First-principles data

## rock-salt PbSe (space group Fm-3m), +1% uniaxial strain along [110]
rev-vdW-DF2 results
crystal density: 8.067 g/cm³
nearest-neighbor distance averaged over all atoms: 3.084 angstrom
minimum distance from Pb to its nearest neighbors: 3.084 angstrom
longest Pb bond length in the first coordination shell: 3.091 angstrom
mean lateral strain ε_lat: -0.320 %
observed: unstrained PbSe (clausthalite, Fm-3m): density = 8.1 g/cm³ (288 K)

## ruthenium diselenide (RuSe2) (space group Pnnm)
DFT (PBEsol) results
crystal density: 7.977 g/cm³
nearest-neighbor distance averaged over all atoms: 2.440 angstrom
cell length a: 4.846 angstrom
length of lattice vector b: 5.939 angstrom
c lattice constant: 3.747 angstrom
average Ru-site bond length (6 nearest neighbors): 2.451 angstrom
observed: RuSe2 (pyrite, Pa-3): density = 8.25 g/cm³

## FeBaO3 (space group Pm-3m), spins antiparallel between neighbouring (110) planes
DFT (PBEsol) results
crystal density: 6.770 g/cm³
nearest-neighbor distance averaged over all atoms: 2.109 angstrom
observed: FeBaO3 (perovskite type): density = 6.303 g/cm³ (X-ray cell volume)

## Sr4La (space group R-3m)
DFT (r2SCAN) results
crystal density: 3.141 g/cm³
nearest-neighbor distance averaged over all atoms: 4.107 angstrom
cell length a: 4.153 angstrom
c lattice constant: 51.95 angstrom
average La-site bond length (12 nearest neighbors): 4.115 angstrom

## ordered Sc0.5Al0.5N (space group R-3m)
DFT (PBE) results
crystal density: 4.149 g/cm³
nearest-neighbor distance averaged over all atoms: 2.128 angstrom
cell length a: 3.057 angstrom
c lattice constant: 14.82 angstrom
average Al-site bond length (6 nearest neighbors): 2.100 angstrom

## ordered In0.8Al0.2N (space group R-3m)
DFT (PBEsol) results
crystal density: 7.885 g/cm³
nearest-neighbor distance averaged over all atoms: 2.252 angstrom
cell length a: 3.204 angstrom
c lattice constant: 39.53 angstrom
average In-site bond length (6 nearest neighbors): 2.305 angstrom

## zinc metatitanate (ZnTiO3) (space group C2/m)
PBE+D3(BJ) results
crystal density: 4.663 g/cm³
nearest-neighbor distance averaged over all atoms: 1.917 angstrom
cell length a: 14.00 angstrom
length of lattice vector b: 2.963 angstrom
c lattice constant: 5.602 angstrom
∠(a, c) of the conventional cell: 98.70 degrees
observed: ZnTiO3 (R-3): density = 5.12 g/cm³ (298 K)

## ordered BaHf0.5Ti0.5O3 (space group Fm-3m)
DFT (PBEsol) results
crystal density: 7.372 g/cm³
nearest-neighbor distance averaged over all atoms: 2.173 angstrom
cell length a: 8.133 angstrom
average Hf-site bond length (6 nearest neighbors): 2.081 angstrom